formula	functional	remark	distance to the nearest Ti atom (at the easiest hop's saddle) [Å]	height above the clean surface's outermost atom (at the easiest hop's saddle) [Å]	magnitude of its Hirshfeld spin moment (at the easiest hop's saddle) [μB]
isolated Ir(ads) on biaxially strained Ti(0001) (ε = −1.5%, compressive)	PBEsol	the program warned about an electronic state	2.30	1.65	0.00